First-principles data

formula & symmetry & method & a-axis thermal pressure coefficient at room temperature [MPa/K] & b-axis thermal pressure coefficient at room temperature [MPa/K] & temperature derivative of thermal pressure in the c direction at room temperature [MPa/K] \\
\hline
stannite Cu2CdSiTe4 & I-42m & r2SCAN+rVV10 & 1.5 & 1.5 & 1.4 \\